Simulation summary

Compound & Method & Zr-F separation at the saddle point for the dissociating bond [Å] & Fluorine-aluminum distance in the activated complex (bond being formed) [Å] & Rigid-slab imaginary frequency at the first-order saddle point, given as a positive number [cm⁻¹] & net adsorbate charge at the transition state from Bader analysis [e] & Zero-point vibrational energy correction to the forward reaction barrier [eV] \\
\hline
surface reaction ZrF4* + AlH2* → AlH2F* + ZrF3* on Al-terminated D0_23-ZrAl3(110) & rev-vdW-DF2 & 2.77 & 2.17 & 157 & -1.83 & -0.01 \\